Calculated properties

1. gas-phase dissociation ZnMe(tBu) → Zn(tBu) + CH3: PBE0-D3(BJ)//ωB97X-D3(BJ) (remark: not checked against measurements) bond dissociation energy at 0 K 2.84 eV
2. adsorbate-free Rh (111) facet, C atom (bonded to H and 2 C, and to Rh of the surface; one of 4 alike) of intact adsorbed benzotriazole, adsorbate coverage of 1.01 per nm²: RPBE ΔSCF on r2SCAN+rVV10 geometries (remark: its lab check passed, but had no case like this) core-level C 1s binding energy (from the Fermi level, calibrated to one measured line) 284.37 eV
3. Zn-doped rutile TiO2 with 1 Zn replacing Ti and 1 O vacancy per 16 formula units, most stable configuration found, fully relaxed cell, monoclinic Cm, parent rutile axes with a ≤ b, monodomain, constant strain, T = 0 K: DFT (LDA) (remark: the same calculation in r2SCAN+rVV10 missed its lab check; the cell is polar, so this may be a frozen ferroelectric's response; undoped rutile TiO2 comes out much too soft) lowest principal static permittivity 99.4, middle principal static permittivity 166, highest principal static permittivity 276
4. amorphous SiO2 between TiN(001) electrodes with 1.7 more O per nm², Si atom (bonded to 3 O at 1.62 to 1.72 Å and 1 Si at 2.36 Å; 1.3 Å from the defect's centre; 3.5 Å into the amorphous SiO2 from the electrode's outer plane) at an O vacancy (3.8 Å into the amorphous SiO2 from the electrode's outer plane) in a stack: r2SCAN ΔSCF (remark: atoms' shifts narrowly missed their lab check; one small model of the interface; the frozen core made Si's shifts 12% too large in test molecules) core-level Si 2p binding-energy shift (relative to the same atom without the defect) -0.82 eV